DFT results

GFN1-xTB (tight binding) run on SnGe [F4̄3m] finished: ΔE (vs. I4̄m2 phase) = 135.0 meV per atom
PET-OMat-S (machine-learned potential) run on SiGe [P6₃/mmc] finished: ΔE (vs. I4̄m2 phase) = 370.2 meV per atom